First-principles data

GeS, 2D sheet, uniaxial ΔL/L0 = +1.2% along the in-plane direction orthogonal to a shortest lattice vector
functional: GGA-PBEsol
E_vac − E_CBM: 3.4 eV

MoO2, sheet
functional: GGA-PBE
E_vac − E_CBM: 5.7 eV

ordered W₀.₅Mo₀.₅O₃, 2D sheet, biaxially strained in plane by +0.75%
functional: LDA
remark: doubtful
E_vac − E_CBM: 7.5 eV

WCrO₆, 2D sheet
functional: GGA-PBEsol
remark: doubtful
E_vac − E_CBM: 8.0 eV

GaTe, 2D sheet, biaxially strained in plane by +1%
functional: GGA-PBE
E_vac − E_CBM: 3.6 eV

Y₂Sb₄Te₉, 2D sheet
functional: GGA-PBEsol
E_vac − E_CBM: 4.2 eV

GeSb₂STe₃, 2D sheet
functional: HSE
remark: doubtful
E_vac − E_CBM: 4.1 eV

ordered In₀.₅Ga₀.₅Te, 2D sheet
functional: HSE03
remark: doubtful
E_vac − E_CBM: 3.6 eV

InSe, sheet
functional: LDA
E_vac − E_CBM: 4.5 eV

Ga2TeSe, sheet
functional: LDA
remark: doubtful
E_vac − E_CBM: 4.3 eV

CrOCl, 2D sheet
functional: GGA-PBE
E_vac − E_CBM: 5.1 eV

BiSbSTe₂, 2D sheet, biaxially strained in plane by +1.5%
functional: HSE06@PBE
remark: doubtful
E_vac − E_CBM: 4.4 eV

MgCaCl₄, 2D sheet
functional: HSE
E_vac − E_CBM: 1.9 eV

ordered Hf₀.₅Zr₀.₅Se₂, 2D sheet, uniaxial ΔL/L0 = -2.4% along the in-plane direction orthogonal to a shortest lattice vector
functional: GGA-PBE
E_vac − E_CBM: 5.1 eV

WS₂, 2D sheet, biaxially strained in plane by -1%
functional: HSE
E_vac − E_CBM: 3.6 eV

ordered In₂S₀.₅Se₂.₅, 2D sheet
functional: GGA-PBE
E_vac − E_CBM: 5.7 eV